formula & symmetry & functional & result \\
\hline
monoclinic ClCs2Cu4F11 & #5 & hybrid DFT (HSE06) & formation enthalpy -1.90 eV per atom \\
tetragonal AuInY2 & #123 & DFT (PBE) & atomic volume 25.2 Å3/atom \\
rhombohedral Al2CrGaO6 & #146 & r2SCAN+U & formation enthalpy -2.82 eV per atom \\
tetragonal Os2PaSi2 & #139 & DFT (r2SCAN) & formation enthalpy -0.76 eV per atom \\
Sr5NbN5 & Pbcm & hybrid DFT (HSE06) & theoretical bandgap energy 2.22 eV \\
tetragonal KPd2Sb2 & #139 & DFT (r2SCAN) & crystal density 6.69 g/cm³; cohesive energy Ec 3.33 eV per atom; Fermi-level density of states 0.50 per eV per atom \\
hexagonal Br3MgRb & #194 & r2SCAN+rVV10 & crystal density 3.82 g/cm³; energy relative to competing phases -17 meV atom⁻¹; cohesive energy Ec 3.26 eV per atom \\
monoclinic B2MnV & #11 & DFT (r2SCAN) & formation enthalpy -0.62 eV per atom \\